First-principles data

[transition-state theory on r2SCAN+rVV10 (no better than guessing on published processes)] uncovered TiN(100) vs. amorphous Si3N4 functionalized with NH2 at 4.3/nm² and NH at 4.3/nm², initial uptake of tricarbonyl(2,3-dimethylbutadiene)ruthenium after the inhibitor aniline (100 Pa; a layer with a one-molecule gap in each cell wherever it stays), 10 Pa precursor partial pressure (remark: this method missed its lab check on sticking probabilities; first steps on ideal surfaces, not a film's selectivity; one patch of a glass that a learned potential made; the limits are for a further step that takes 1 s or no time; the slab has a lower form; this approach missed its lab check on selectivity; uptake on TiN(100) is rough): lower limit of log10(uptake rate on TiN(100) / uptake rate on Si3N4) at 150 °C = -10.6, lower limit of log10(uptake rate on TiN(100) / uptake rate on Si3N4) at 250 °C = -9.3, lower limit of log10(uptake rate on TiN(100) / uptake rate on Si3N4) at 350 °C = -8.2, upper estimate of the log10 relative uptake rate, TiN (100) versus Si3N4, at 150 °C = 2.3, upper estimate of the log10 relative uptake rate, TiN (100) versus Si3N4, at 250 °C = 1.4, upper estimate of the log10 relative uptake rate, TiN (100) versus Si3N4, at 350 °C = 0.8